First-principles data

Ru3O4 (C2/m)
functional: r²SCAN
ρ: 7.26 g/cc
E_coh: 5.07 eV per atom

monoclinic CaY₂HfSe₆ (C2, no. 5)
functional: r²SCAN
ρ: 5.05 g/cc
ΔE vs. competing phases: 13 meV atom⁻¹
E_coh: 5.20 eV per atom

orthorhombic Ba₂Ag₄O₃ (Immm, no. 71)
functional: r²SCAN
ρ: 7.64 g/cc
ΔE vs. competing phases: 30 meV atom⁻¹
E_coh: 4.01 eV per atom
N(EF): 0.17 per eV per atom

orthorhombic Zr₂SiN₄ (Pmna, no. 53)
functional: r²SCAN
ρ: 5.13 g/cc
ΔE vs. competing phases: 124 meV atom⁻¹
E_coh: 6.54 eV per atom
N(EF): 0.17 per eV per atom

hexagonal Sc₂Ge (P6̄2m, no. 189), ISPIN = 1
functional: r²SCAN
ρ: 4.36 g/cc
E_coh: 4.72 eV per atom
N(EF): 1.133 per eV per atom

tetragonal BaC₂ (I4̄m2, no. 119)
functional: r²SCAN
ρ: 3.32 g/cc
ΔE vs. competing phases: 266 meV atom⁻¹
E_coh: 5.63 eV per atom
lab value: BaC2 (tetragonal, I4/mmm): density 3.895 g/cm³ (X-ray)

orthorhombic Ba₂TiSiP₄ (F222, no. 22)
functional: r²SCAN
ρ: 3.70 g/cc
ΔE vs. competing phases: 148 meV atom⁻¹
E_coh: 4.32 eV per atom

orthorhombic TaNb₃C₄ (Cmmm, no. 65)
functional: r²SCAN
ρ: 9.39 g/cc
ΔE vs. competing phases: 13 meV atom⁻¹
E_coh: 7.87 eV per atom
N(EF): 0.33 per eV per atom